Simulation summary

PET-OMat-S (machine-learned potential) predicts that Ni₂Pd (P3̄m1) (remark: without LO-TO splitting) has a highest optical phonon frequency at Γ of 265 cm⁻¹.
Experiment gives AgScCs2Cl6 (Fm-3m) a = 10.452 Å (elpasolite (cubic K2NaAlF6 type), powder X-ray diffraction). GGA-PBEsol predicts that AgScCs₂Cl₆ (Fm3̄m) has a lattice constant a of 10.32 angstrom.
DFT-LDA predicts that TiBrCl (P4/nmm) (remark: without LO-TO splitting) has a highest optical phonon frequency at Γ of 249 cm⁻¹.
r²SCAN predicts that a (112̄0) slab of ordered ZnSe₀.₅Te₀.₅ (R3m) (4.1 Å thick film) has an ionization potential of 5.84 eV.
GGA-PBE gives the (010) surface of TiSi (Cmmm) (16.7 Å film) a surface energy per unit area of 1.16 J/m^2.
HSE gives Ta2NbVO10 (Pm) a calculated bandgap energy of 2.29 eV.
DFT-LDA predicts that the (010) surface of Sr2PdO3 (Immm) (7.9 Å film) has an electron affinity of 3.63 eV.
GGA-PBEsol predicts that Au3In2Ga4 (P-3m1) has a lattice constant a of 4.431 angstrom and a unit cell dimension c of 10.78 angstrom.
PET-OMat-S (machine-learned potential) gives the (010) surface of Ge2SeTe (Cm) (8.1 Å film) a surface energy per unit area of 0.22 J/m^2.
GGA-PBE predicts that GaInO₃ (R3c) has a static dielectric constant κ of 16.2.
DFT-LDA gives a two-dimensional crystal of skippenite (Bi₂Se₂Te) (R3̄m) (2-layer-thick film) an ionization potential of 5.72 eV.
GGA-PBEsol predicts that a (112̄0) slab of HfSiC₂ (R3m) (6.6 Å thick film) has a calculated bandgap energy of 0.82 eV.